Simulation summary

Ga₅AlP₂Sb₄ (C2, monoclinic), -0.8% biaxial strain in the (001) plane by r2SCAN => harmonic mean of the directional hole effective masses 0.160 mₑ, total energy per atom referenced to zero strain 1.194 meV/atom, average in-plane stress (tensile positive) -0.885 GPa
Ba₂ScAuO₆ (Fm3̄m, cubic) by PBEsol (remark: doubtful) => harmonic mean of the directional hole effective masses 1.215 mₑ